crystal & symmetry & case & theory & remark & result \\
\hline
HgZn3S4 & P-4m2 & -1.2% biaxial strain in the (001) plane & CHGNet 0.3.0 (machine-learned potential) & - & energy relative to the unstrained cell 1.155 meV/atom; mean in-plane stress, positive in tension -0.697 GPa \\
Al$_2$GaN$_3$ & Immm & +1.6% uniaxial strain along [100] & DFT (r2SCAN) & doubtful & mean electron mass 0.39 m_e \\
Ga$_2$NiLa & Cmmm & at 3 GPa & DFT (PBEsol) & - & density of states within about 0.2 eV of the Fermi level 0.717 states/eV per atom \\
PbHgAsBr & R3m & - & DFT (PBEsol) & - & density 6.617 g/cm³; mean distance to the nearest neighbour 2.660 Å; lattice constant a 4.230 Å; lattice constant c 27.33 Å; mean distance from the Pb site to its 3 nearest neighbours 2.770 Å \\